First-principles data

We ran r2SCAN+rVV10 on Y₄ZrSb₅ in I4/m and found that its interband ε2 (0.5 eV) is 12, its interband ε2 (0.75 eV) is 8.8, its interband ε2 (1 eV) is 9.1, its interband ε2 (1.25 eV) is 9.2, its interband ε2 (1.5 eV) is 10 and its interband ε2 (2 eV) is 13.
When Ni8Si2Sb in C2/m is calculated with r²SCAN, the interband ε2 (3 eV) is 10 and the interband ε2 (5 eV) is 9.5.
When HfCo₄Ni in F-43m is calculated with r²SCAN, the interband ε2 (0.5 eV) is 84, the interband ε2 (0.75 eV) is 62, the interband ε2 (1 eV) is 73, the interband ε2 (1.25 eV) is 45, the interband ε2 (1.5 eV) is 29 and the interband ε2 (2 eV) is 23.
We ran r²SCAN on BaPd₂Si₂ in Cmcm and found that its interband ε2 (0.5 eV) is 21, its interband ε2 (0.75 eV) is 16, its interband ε2 (1 eV) is 12, its interband ε2 (1.25 eV) is 11, its interband ε2 (1.5 eV) is 21 and its interband ε2 (2 eV) is 17.
We ran r²SCAN on CrMnNi₂ in I-4m2 and found that its interband ε2 (0.5 eV) is 36, its interband ε2 (0.75 eV) is 37, its interband ε2 (1 eV) is 33, its interband ε2 (1.25 eV) is 28, its interband ε2 (1.5 eV) is 27 and its interband ε2 (2 eV) is 32.
When Sc₃Ni₈Al in R3m is calculated with r²SCAN, the interband ε2 (0.5 eV) is 100, the interband ε2 (0.75 eV) is 47, the interband ε2 (1 eV) is 41, the interband ε2 (1.25 eV) is 43, the interband ε2 (1.5 eV) is 36 and the interband ε2 (2 eV) is 18.
We ran r²SCAN on BaNiPdGa in R3m and found that its interband ε2 (3 eV) is 6.4 and its interband ε2 (5 eV) is 4.4.
When In₃Sn₂ in Immm is calculated with r²SCAN, the interband ε2 (3 eV) is 6.3 and the interband ε2 (5 eV) is 1.3.
We ran r²SCAN on AgAu₆ in R-3 and found that its interband ε2 (3 eV) is 5.3 and its interband ε2 (5 eV) is 4.3.
When YRu₂ in P6₃/mmc is calculated with r²SCAN, the interband ε2 (0.5 eV) is 69, the interband ε2 (0.75 eV) is 66, the interband ε2 (1 eV) is 51, the interband ε2 (1.25 eV) is 44, the interband ε2 (1.5 eV) is 42 and the interband ε2 (2 eV) is 34.
We ran r2SCAN+rVV10 on LaYTe₆ in Amm2 and found that its interband ε2 (0.5 eV) is 34, its interband ε2 (0.75 eV) is 30, its interband ε2 (1 eV) is 11, its interband ε2 (1.25 eV) is 5.5, its interband ε2 (1.5 eV) is 3.5 and its interband ε2 (2 eV) is 2.4.
When Rh₂IrAl₈ in Cm is calculated with r²SCAN, the interband ε2 (3 eV) is 13 and the interband ε2 (5 eV) is 11.